{"formula": "clean m-HfO₂(-111)", "case": "Cl atom (bonded to 2 Hf of the surface) of reacted SiH3Cl (split into SiH3 (on O) and Cl (on Hf)), adsorption density 0.76 nm⁻²", "xc": "HSE06 ΔSCF on r2SCAN+rVV10 geometries", "remark": "not checked against measurements; other products may be lower", "Cl 2p3/2 XPS chemical shift referenced to the Cl atom bonded to Si in the free SiH₃Cl molecule [eV]": -2.82}
{"formula": "a-Si₂N₂O with 1.7 NH₂/nm², 3.4 OH/nm² and 3.4 NH/nm²", "case": "O atom (in C2HF3O2; bonded to C, and to Si of the surface) of reacted CF3COOH (inserted into a surface Si-N bond), adsorption density 0.85 nm⁻²", "xc": "r2SCAN on r2SCAN+rVV10 geometries", "remark": "one small patch, and a learned potential made the glass; the surface is metastable, as it has a lower form; other products may be lower", "initial-state Bader charge of O (no core hole) [e]": -1.39, "Bader charge of O with the core hole (hole charge included) [e]": -0.79, "gain in QTAIM electron population of the adsorbate due to the core hole (exaggerates the charge transfer)": 0.32}
{"formula": "amorphous In-Ga-Zn oxide (In:Ga:Zn = 4:1:1)", "case": "O atom (bonded to 3 In and 1 Ga; 2.77 Å from the defect) at an O vacancy holding two H (charge 0; as two H on metals; the missing O was bonded to 3 In and 1 Zn; nearest metals In at 2.2 Å, Zn at 2.2 Å, In at 2.3 Å, In at 2.5 Å and Ga at 3.2 Å)", "xc": "DFT-r2SCAN", "remark": "not checked against measurements; a learned potential made the glass; with the core hole its sign may differ", "initial-state contribution to the O 1s binding energy shift from the average over O atoms in the defect-free film [eV]": 0.32, "initial-state O 1s core-level shift (CLS) from the same atom's binding energy in the pristine structure [eV]": -0.10}
{"formula": "amorphous InZnO_x (In/Zn = 1/5)", "case": "O atom (bonded to 2 In and 2 Zn; 3.17 Å from the defect) at an O vacancy holding one H (charge +1; as H on metal; the missing O was bonded to 2 In and 2 Zn; nearest metals Zn at 2.0 Å, In at 2.2 Å, Zn at 2.3 Å, In at 2.4 Å and In at 2.8 Å)", "xc": "DFT-r2SCAN", "remark": "not checked against measurements; a learned potential made the glass; without the cell's charged background, about 0.2 eV higher per unit of positive charge; with the core hole its sign may differ", "initial-state contribution to the O 1s binding energy shift from the average over O atoms in the defect-free film [eV]": 0.04, "initial-state O 1s core-level shift (CLS) from the same atom's binding energy in the pristine structure [eV]": 0.23}